Cu(111)-supported Ta5 cluster, unreacted with the surface | PBEsol (remark: the same calculation in r2SCAN+rVV10 missed its lab check) | energy of the heaped or upright form less the flat-lying form -0.24 eV
second intermediate in the aqueous cleavage of the Si-N bond of Si(NH2)3-N(SiH3)2 (a cluster model of silicon nitride) by acid hydrolysis with H3O⁺, 3 further explicit waters, etchant at 1 mol/L, associative path; at this point: adduct | ωB97M-V/SMD//B3LYP-D4 | Si–N(leaving group) Wiberg bond index 0.67 | IAO atomic charge at the Si centre 1.73 e | leaving N atom charge (IAO) -1.34 e | Wiberg bond index of the newly formed Si–O bond 0.77
pristine (0001) facet of β-phase Si3N4, etch step CF3I(g) → CF2 (on 1 N) + F (on 1 Si) + I (on 1 Si) (CF3I breaking its C-I bond), 1.50 nm² cell | r2SCAN+rVV10 (remark: the surface is metastable, as it has a lower form) | vacuum-aligned HOMO level of the starting slab -6.21 eV | energy of the lowest unoccupied state of the initial slab, referenced to vacuum -3.34 eV | change in surface-normal dipole per cell at the TS vs. the pre-reaction surface (outward positive) 0.32 e Å
free-standing SnO2 in the rutile structure (P42/mnm, (001) slab, thickness = 10 cation layers), bare | one-shot HSE06 on r2SCAN+rVV10 orbitals and geometries (remark: this method missed its lab check; the k-mesh can miss a band edge) | ionisation energy from the bulk band edge (mean of both faces) 7.49 eV
hydrogen-passivated silicon (110) surface, reaction CH3(g) + H* → CH4(g) (abstraction by a radical) at a surface Si atom, 1.25 nm² cell | transition-state theory on RPBE//r2SCAN+rVV10 (remark: r2SCAN+rVV10 missed its lab check on barriers) | log10 of the number of barrier crossings per second per free site from the gas at 1 Torr and 400 °C 2.9 | log10 of the number of barrier crossings per second per free site from the gas at 1 Torr and 600 °C 3.3 | log10 of the number of barrier crossings per second per free site from the gas at 1 Torr and 800 °C 3.5 | log10 of the number of barrier crossings per second per free site from the gas at 1 Torr and 1000 °C 3.7
methylated a-SiO2 (SiOCH model) with 2.8 Si-CH3 and 1.4 OH per nm², reaction [C2H3O2]* + Ru(EtCp)(NC4H4) → EtCp* + [C2H3O2]Ru(NC4H4) (Ru(EtCp)(NC4H4) = (ethylcyclopentadienyl)(pyrrolyl)ruthenium) at a full inhibitor layer of acetic acid (bound by AcOH + OH* → C2H3O2* + H2O; 0.7 per nm²), 1.45 nm² cell | optB88-vdW//r2SCAN+rVV10 (remark: not checked against measurements; one patch of a glass that a learned potential made; the by-product is still bonded; the slab may have a lower form) | E_rxn (isolated reactants to intermediate, byproduct retained) 1.86 eV
clean amorphous InGaZnO4, O atom (bonded to C and Si, and to Ga of the surface) of intact adsorbed Si(OEt)4, coverage 0.86 per nm² | r2SCAN on r2SCAN+rVV10 geometries (remark: one small patch, and a learned potential made the glass; at best metastable, as a reacted form is lower) | Q_Bader of O (ground state) -1.28 e | final-state Bader charge of O, including the core-hole charge -0.77 e | number of electrons gained by the adsorbate on core-hole formation from Bader analysis, which overestimates the charge transfer 0.22
clean GaAs(001) β2(2×4), reaction GaCl3(g) → GaCl2* + Cl* (dissociative adsorption) at the two atoms of one dimer (bare As and bare As), the dimer is a top one, 2.55 nm² cell | r2SCAN+rVV10 | Ga-As internuclear distance across the new bond in the optimized product structure 2.50 angstrom | Cl-As internuclear distance across the new bond in the optimized product structure 2.24 angstrom